DFT results

With HSE06 hybrid DFT, we obtain for tetragonal PdPt3 (I4/mmm, No. 139) a cell volume per atom of 15.0 Å³ per atom.
Calculations on tetragonal CuHf2Mo (P4/mmm, No. 123) (in the Hf2MoPt lattice) with r2SCAN meta-GGA yield an average nearest-neighbor distance of 2.851 angstrom and a mean distance d_avg of the 14 nearest atoms from the Cu site of 3.063 angstrom.
With r2SCAN+SOC, we obtain for tetragonal Mo2NbW5 (I4/mmm, No. 139) a cell volume per atom of 16.1 Å³ per atom.
Calculations on GdOH (P4/nmm) with DD-RSH-CAM yield a net spin moment of 2.33 μ_B/atom.
Calculations on TiB2 (I41/amd) with MACE-MPA-0 (machine-learned potential) yield a heat of formation of -1.03 eV/atom. When TiB2 (hexagonal, P6/mmm) is measured, the formation enthalpy is -324.1 kJ/mol.
Calculations on B1 aluminum nitride (uniaxial strain ε = +0.8% along [111]) with HSE06+BSE yield a refractive index at λ = 589 nm from the Bethe–Salpeter equation of 2.366. As measured, unstrained AlN (P63mc) has a refractive index of 2.15 (at 413.3 nm).
With rVV10, we obtain for WTeCl4 (P-1) a cell volume per atom of 27.5 Å³ per atom.
With TPSS, we obtain for orthorhombic GeRh2Sb (Pmc21, No. 26) (remark: doubtful: it includes the strain energy of another functional's geometry) a heat of formation of -0.53 eV/atom.
Calculations on gamma′-Co3Ta with mBEEF yield a mean density of states in a window of roughly ±0.2 eV centred on E_F of 0.619 states/eV per atom and a Fermi velocity averaged over the Fermi surface of 3.143 10⁵ m/s.
Calculations on tetragonal AlGaPt2Sr (I-4m2, No. 119) with MACE-MPA-0 (machine-learned potential) yield an elastic tensor component C44 of 35.30 GPa, a Poisson's ratio (Voigt–Reuss–Hill average) of 0.354, a longitudinal wave speed c_L in a polycrystal of 3.520 km s⁻¹, a transverse acoustic velocity v_T in polycrystalline form of 1.675 km s⁻¹ and a Debye temperature (elastic) of 205.4 K.
With PBEsol+DMFT, we obtain for cubic RhSn2 (Fm-3m, No. 225) a max. long-lived d moment (PM state) of 0.000 μB, a largest unscreened (instantaneous) d-shell local moment of 1.107 μB and a m*/m_band of 1.029.
Calculations on hexagonal GaPtTa (P63/mmc, No. 194) with DFT (PBEsol) yield a bulk modulus of 220 GPa.
Calculations on Ca3SrTa2O9 (P63/m) with DFT (PBEsol) yield a direction-averaged hole mass m_h (harmonic mean) of 2.664 m0, a Hill shear modulus of 45.18 GPa, a Young's modulus E in the Hill approximation of 117.7 GPa, an elastic tensor component C11 of 191.5 GPa, an elastic tensor component C12 of 97.51 GPa and an elastic tensor component C13 of 57.01 GPa.
Calculations on trigonal Mg7O8Sr (P3m1, No. 156) with BEEF-vdW (remark: without LO-TO splitting) yield a highest-frequency Γ mode without LO–TO splitting of 570 cm⁻¹.
With r2SCAN meta-GGA, we obtain for triclinic Se3SiTl2 (P-1, No. 2) ((001) in-plane biaxial strain of -2.4%, no out-of-plane cell relaxation) (remark: without LO-TO splitting) a highest-frequency Γ mode without LO–TO splitting of 458 cm⁻¹.
Calculations on trigonal CsF3K2 (P-3m1, No. 164) with N12 yield an elastic tensor component C33 of 44.57 GPa, an elastic tensor component C44 of 17.58 GPa, a Poisson's ratio (Voigt–Reuss–Hill average) of 0.273, a longitudinal wave speed c_L in a polycrystal of 3.709 km s⁻¹, a transverse acoustic velocity v_T in polycrystalline form of 2.073 km s⁻¹ and a Debye temperature (elastic) of 247.6 K.
With PET-MAD-S 1.6 (machine-learned potential), we obtain for monoclinic Ag2NiO4Pd (P2/m, No. 10) (+2% equibiaxial strain in (001)) (remark: without LO-TO splitting) a highest-frequency Γ mode without LO–TO splitting of 667 cm⁻¹.
Calculations on tetragonal GaLa2Te (P4/mmm, No. 123) with HSE06 hybrid DFT yield a calculated band gap E_g of 0.00 eV.
With r2SCAN meta-GGA, we obtain for hexagonal Ag2Rb2SeTe (P-6m2, No. 187) (-3% equibiaxial strain in (10-10)) a wavenumber of the lowest-lying optical phonon at the Brillouin zone centre (negative if imaginary) of 42.18 cm⁻¹.
With optB88-vdW, we obtain for tetragonal IrMo2Rh (P4/mmm, No. 123) a heat of formation of -0.26 eV/atom.
With r2SCAN meta-GGA, we obtain for MgIn2GeN4 (I-42m) an electron band mass of 0.14 m0.
Calculations on rhombohedral MgO8Pt3 (R-3m, No. 166) with rVV10 yield a wavenumber of the lowest-lying optical phonon at the Brillouin zone centre (negative if imaginary) of 123.3 cm⁻¹.
With PBEsol+D3, we obtain for trigonal KNaSSe (P3m1, No. 156) a calculated band gap E_g of 0.48 eV.
Calculations on tetragonal In2KNaSi2 (P4mm, No. 99) with DFT (PBEsol) yield an elastic tensor component C44 of 9.29 GPa, a Poisson's ratio (Voigt–Reuss–Hill average) of 0.324, a longitudinal wave speed c_L in a polycrystal of 3.497 km s⁻¹, a transverse acoustic velocity v_T in polycrystalline form of 1.785 km s⁻¹ and a Debye temperature (elastic) of 200.6 K.